## C15 NbCo2 (space group Fd-3m, cubic), -3.6% uniaxial strain along [111]
MS2 results
remark: doubtful: the average over energy may be far from the value at the Fermi level itself, and can even change the other way
DOS within ~0.2 eV of EF: 1.388 states/eV per atom

## PbHgS2 (space group R-3m, rhombohedral), at 1.5 GPa
DFT (r2SCAN) results
remark: doubtful
theoretical Eg: 0.25 eV

## Sr2CuF6 (space group Cmce, orthorhombic), +0.5% uniaxial strain along [100]
hybrid DFT (HSE06) results
maximum atom-resolved spin moment: 0.804 Bohr magnetons

## MnFeCo3Ni3 (space group Cccm, orthorhombic)
SevenNet-l3i5 (machine-learned potential) results
polycrystalline transverse sound velocity: 3.202 km s⁻¹
Debye temperature from elastic constants: 480.0 K